DFT results

the reaction CH3NH* → CH3N* + H* on Rh(111)
functional: harmonic transition-state theory on RPBE//rev-vdW-DF2
log10 of the forward rate constant in s⁻¹ (200 °C): 5.3
log10 of the forward rate constant in s⁻¹ (300 °C): 6.7
log10 of the forward rate constant in s⁻¹ (400 °C): 7.8
log10 of the backward rate constant in s⁻¹ (300 °C, per site at unit coverages): 1.6

periclase (MgO), substitutional lithium on the magnesium site
functional: r2SCAN
Bader charge of the Li atom (defect charge -1): 0.90 e

Ru_i in amorphous Hf2Si2O5N2, EF at midgap
functional: HSE06 on r2SCAN geometries
remark: not checked against measurements; a learned potential made the glass
most stable charge state: 1 e

the gas-phase dissociative ionization e⁻ + ZnH(SMe) → ZnH + SMe⁺ + 2 e⁻
functional: ωB97M-V//ωB97X-D3(BJ)
remark: not checked against measurements
thermochemical threshold energy at 0 K: 12.55 eV

amorphous SiO2 with 4.1 OH per nm², band of the symmetric C-H stretch of CH3 bonded to Si (2 modes per cell) at the reacting site after the step O-H* + SiMe3(NMe2) → O-SiMe2(NMe2)* + CH4, 1.5 nm² cell
functional: rev-vdW-DF2
remark: one small patch, and a learned potential made the glass; the product may have lower forms
mean length of the stretching bonds: 1.102 Å

the aqueous equilibrium [Ta(C2H3O2)(OH)4(H2O)] + C2H4O2 ⇌ [Ta(C2H3O2)2(OH)3] + 2 H2O, ligand, in any protonation state: acetate
functional: LC-ωPBE-D3(BJ)/SMD//B3LYP-D4 with no outer waters
remark: not checked against measurements, and ωB97M-V/SMD's mean absolute error on binding constants is 8.1 log units
log10 of the equilibrium constant at 25 °C: 0.7

gas-phase dissociative electron attachment e⁻ + SnMe2(NH2) → SnMe2⁻ + NH2
functional: r2SCAN-D4//ωB97X-D3(BJ)
remark: not checked against measurements
thermochemical threshold energy at 0 K: 1.26 eV

Si0.5Ge0.5(100)-(2×1), with one Cl on each dimer atom, etch step (*Si)SiCl3 + *Ge-Cl → *Si-*Ge + SiCl4(g) (SiCl4 leaving, with a neighbour's Cl; once the site has reacted with 2 Cl2), in-plane supercell area: 1.22 nm2
functional: transition-state theory on r2SCAN+rVV10
remark: this method missed its lab check on barriers; includes the strain of a crowded layer; one random arrangement of the alloy
log10 of the rate constant of crossing the barrier in s⁻¹ (25 °C): 4.1
log10 of the rate constant of crossing the barrier in s⁻¹ (250 °C): 8.0
log10 of the rate constant of crossing the barrier in s⁻¹ (600 °C): 10.0

Ir on Ru's site in amorphous Ru50Zr50, mean over sites
functional: r2SCAN
remark: a learned potential made the glass
Bader charge of Ir: -1.87 e
Bader volume of Ir: 24.1 Å³
magnetic moment of Ir: 0.0 μB
distance from Ir to its nearest atom: 2.66 Å

bare Ir(111) surface, Se atom (bonded to 3 Ir of the surface) of reacted H2Se (split into Se (on Ir) and 2 × H (on Ir)), surface coverage 0.98 nm⁻²
functional: RPBE ΔSCF on r2SCAN+rVV10 geometries
remark: its lab check passed, but had no case like this; its calibration, in a metal, may not carry over; other products may be lower
core-level Se 3d5/2 binding energy (from the Fermi level, calibrated to one measured line): 54.33 eV

clean bixbyite In2O3(111), reaction In* + 3 HCl(g) + TMEDA(g) → In vacancy holding 3 H + InCl3(TMEDA)(g) (TMEDA = tetramethylethylenediamine) at a top In atom (originally bonded to 5 O), in-plane supercell area: 1.78 nm2
functional: RPBE//r2SCAN+rVV10
remark: not checked against measurements; the last uptake includes an O atom's return to its site
overall reaction energy per atom removed: -2.48 eV

a free-standing (011) film of 8 cation layers cut from polar orthorhombic (Pca21) HfO2, polar axis c, 1×2 cell, with 3 × (OH⁻ added on the positive face and H⁺ added on the negative face) per 74 Å² cell
functional: r2SCAN on r2SCAN+rVV10 geometries
remark: not checked against measurements; it may have no barrier to the lower form; sensitive to the arrangement of H; only metastable
vacuum level at the polarization's positive face minus that at its negative face: 2.23 eV

Mo native oxide, modeled as a-MoO3 with 4.1 OH/nm², reaction O-H* + HfCp(OMe)3 → O-Hf(C5H5)(OMe)2* + MeOH (HfCp(OMe)3 = (cyclopentadienyl)trimethoxohafnium), 1.46 nm² slab cell, gas phase at 10 Pa
functional: transition-state theory on HSE06-D3(BJ)//r2SCAN+rVV10
remark: r2SCAN+rVV10 missed its lab check on sticking probabilities; an upper limit; from a constrained structure, not a true saddle; includes a rearrangement of the surface; one patch of a glass that a learned potential made; with estimated vibrations
log10 of the net rate per site in s⁻¹, ignoring competing reactions (150 °C): 4.1
log10 of the net rate per site in s⁻¹, ignoring competing reactions (250 °C): 3.0
log10 of the net rate per site in s⁻¹, ignoring competing reactions (350 °C): 1.7
log10 of the net rate per site in s⁻¹, ignoring competing reactions (450 °C): 0.8

monoclinic InGaZnO4 (P2/m), interstitial fluorine atom adjacent to an interstitial fluorine atom, q = -2 defect on the O lattice site having 2 Ga at d = 1.90 Å and 2 Zn at d = 1.99–2.34 Å, Ga/Zn row-ordered model
functional: r2SCAN
Bader charge of O (one atom 3.1 Å from the defect's centre): -1.31 e
Bader charge of O (mean over 2 atoms 3.3 Å from the defect's centre): -1.31 e
Bader charge of O (one atom 3.4 Å from the defect's centre): -1.30 e
Bader charge of O (mean over 2 atoms 3.5 Å from the defect's centre): -1.31 e
Bader charge of O (one atom 3.6 Å from the defect's centre): -1.30 e
Bader charge of Zn (one atom 3.6 Å from the defect's centre): 1.37 e

orthorhombic LuSi (Cmcm), silicon self-interstitial
functional: PBEsol + defect scattering theory
remark: not checked against measurements
residual resistivity in the dilute limit (averaged over directions): 42.3 μΩ cm per at.%

clean GaAs(001)-c(4×4)β, neutral Be atom on Ga's site, 1.28 nm² cell
functional: RPBE//r2SCAN+rVV10
remark: r2SCAN+rVV10 missed its lab check
segregation energy from the ninth atomic layer to the third atomic layer (negative if favourable): -0.03 eV
segregation energy from the ninth atomic layer to the fifth atomic layer (negative if favourable): 0.14 eV
segregation energy from the ninth atomic layer to the seventh atomic layer (negative if favourable): 0.06 eV